DFT results

PBEsol gives Cs2Li2ZrSe4 [C222] a computed smallest direct gap of 2.495 eV.

LDA gives Cu1 Ir4 Ni1 [P3m1] an energy of formation of 0.11 eV per atom.

SevenNet-0 (machine-learned potential) gives Ga1 Pt2 Sc3 [Immm] (+1% biaxial strain in the (010) plane) a volume of 19.3 Å³ per atom.

r2SCAN predicts that BaAl2ZrO6 [R32] (on the lattice of BaAl2TiO6) has a hole mass (harmonic mean over directions) of 0.988 m_e.

HSE06 predicts that Cl2 F12 K1 Rb1 [R-3] (-1% biaxial strain in the (11-20) plane) has a computed band gap of 4.63 eV.

PBEsol gives Pd1 Sc1 Sn1 [P-62m] (-2% uniaxial strain along [0001]) a density of states within about 0.2 eV of the Fermi level of 0.398 states/eV per atom, an energy relative to the unstrained cell of 1.934 meV/atom and a uniaxial stress, positive in tension of -1.500 GPa.

CAM-B3LYP gives Ag3 F3 O3 Te1 [R3] (remark: doubtful: it relaxed to a cell whose proportions differ from the given one's by over 8%) a volume of 15.0 Å³ per atom.

r2SCAN+D3(BJ) predicts that C22H24Se4 [P-1] has a volume of 10.4 Å³ per atom.